Computed values

formula	space group	theory	result
Cu3Pt2Ti4	No. 164	DFT (r2SCAN)	ω_p 2.82 eV; Fermi velocity v_F (rms) 2.41 ×10⁵ m/s; ρ_0 × λ 16.5 ×10⁻¹⁶ Ω m²; minimum unscreened plasma frequency 2.02 eV; maximum Drude plasma frequency 3.14 eV; resistivity × MFP along the best axis 13.8 ×10⁻¹⁶ Ω m²
BrHg2In	No. 63	r2SCAN+rVV10	interband ε_2 at 3 eV 17; interband ε_2 at 5 eV 4.3
Pt2NiAl	Cmmm	DFT (r2SCAN)	shear modulus of elasticity 91.9 GPa; elastic modulus (E) 242 GPa; Poisson's ratio (μ) 0.32; volumetric mass density 14.5 g/cm3; bulk modulus 221 GPa; universal anisotropy factor A_U 0.76
Se3Sn2	No. 62	hybrid DFT (HSE06)	calculated smallest direct band-gap energy E_g,dir 0.85 eV; calculated E_gap with SO coupling 0.64 eV; calculated lowest direct bandgap including spin-orbit interaction 0.84 eV